## one Hf atom on free-standing monolayer 1T-TiS2 with one S vacancy in the upper face, where it lands from above
r²SCAN+rVV10 results
remark: the spin state depends on the k-mesh; the atom pulls one of the sheet's from its place
Hirshfeld moment of Hf: 0.07 μB
net spin moment: 4 μB